DFT results

Calculations on PdRb<sub>2</sub>F<sub>6</sub> in No. 225 with BSE on r2SCAN yield a fluorine K-edge XANES linear dichroic signal of 0.00 Mb and an energy of the first F K-edge peak below the conduction band minimum (BSE) of 4.7 eV.
With BSE on r2SCAN, we obtain for β-yttrium sulfofluoride a fluorine K-edge XANES linear dichroic signal of 2.49 Mb and an energy of the first F K-edge peak below the conduction band minimum (BSE) of 0.3 eV.
Calculations on cubic MoF6 in Im-3m with BSE on r2SCAN yield a fluorine K-edge XANES linear dichroic signal of 0.00 Mb and an energy of the first F K-edge peak below the conduction band minimum (BSE) of 5.4 eV.
Calculations on Hf<sub>2</sub>LaF<sub>11</sub> in No. 72 with BSE on r2SCAN yield a fluorine K-edge XANES linear dichroic signal of 0.94 Mb and an energy of the first F K-edge peak below the conduction band minimum (BSE) of 2.9 eV.
Calculations on AgBaSeF in No. 129 with BSE on r2SCAN yield a fluorine K-edge XANES linear dichroic signal of 0.53 Mb and an energy of the first F K-edge peak below the conduction band minimum (BSE) of -0.6 eV.
Calculations on rubidium fluorosulfite in No. 11 with BSE on r2SCAN yield a fluorine K-edge XANES linear dichroic signal of 6.19 Mb and an energy of the first F K-edge peak below the conduction band minimum (BSE) of 4.6 eV.
With BSE on r2SCAN, we obtain for SnS<sub>2</sub>O<sub>6</sub>F<sub>2</sub> in No. 14 a fluorine K-edge XANES linear dichroic signal of 7.83 Mb and an energy of the first F K-edge peak below the conduction band minimum (BSE) of 3.7 eV.
With BSE on r2SCAN, we obtain for VAgOF<sub>4</sub> in No. 14 a fluorine K-edge XANES linear dichroic signal of 1.77 Mb and an energy of the first F K-edge peak below the conduction band minimum (BSE) of 2.8 eV.
Calculations on simmonsite (AlLiNa<sub>2</sub>F<sub>6</sub>) with BSE on r2SCAN yield a fluorine K-edge XANES linear dichroic signal of 0.60 Mb and an energy of the first F K-edge peak below the conduction band minimum (BSE) of 0.7 eV.
Calculations on CuSrSF in No. 129 with BSE on r2SCAN yield a fluorine K-edge XANES linear dichroic signal of 1.19 Mb and an energy of the first F K-edge peak below the conduction band minimum (BSE) of -0.3 eV.
With BSE on r2SCAN, we obtain for CaMgF4 in C2/c a fluorine K-edge XANES linear dichroic signal of 1.44 Mb and an energy of the first F K-edge peak below the conduction band minimum (BSE) of 1.4 eV.
Calculations on SnLiF<sub>3</sub> in No. 160 with BSE on r2SCAN yield a fluorine K-edge XANES linear dichroic signal of 0.88 Mb and an energy of the first F K-edge peak below the conduction band minimum (BSE) of 1.0 eV.
With BSE on r2SCAN, we obtain for MgRaF<sub>4</sub> in No. 63 a fluorine K-edge XANES linear dichroic signal of 1.42 Mb and an energy of the first F K-edge peak below the conduction band minimum (BSE) of 0.7 eV.
With BSE on r2SCAN, we obtain for alpha-cesium hydrogen fluoride in No. 140 a fluorine K-edge XANES linear dichroic signal of 1.34 Mb and an energy of the first F K-edge peak below the conduction band minimum (BSE) of 0.9 eV.
With BSE on r2SCAN, we obtain for AgBF4 in Pnma a fluorine K-edge XANES linear dichroic signal of 2.07 Mb and an energy of the first F K-edge peak below the conduction band minimum (BSE) of 0.7 eV.
With BSE on r2SCAN, we obtain for lead fluoride sulfate in No. 15 a fluorine K-edge XANES linear dichroic signal of 0.69 Mb and an energy of the first F K-edge peak below the conduction band minimum (BSE) of 0.8 eV.
Calculations on YSrF<sub>5</sub> in No. 15 with BSE on r2SCAN yield a fluorine K-edge XANES linear dichroic signal of 1.06 Mb and an energy of the first F K-edge peak below the conduction band minimum (BSE) of 2.6 eV.